Calculated properties

[DFT-r2SCAN] SiN2 [Pa-3], +2.4% biaxial strain in the (001) plane, other dimensions held (remark: doubtful): hole effective mass m_h* harmonically averaged over directions = 0.712 mₑ
[MGGAC] tetragonal Ca2SnO4 [I4/mmm]: hole effective mass m_h* harmonically averaged over directions = 1.323 mₑ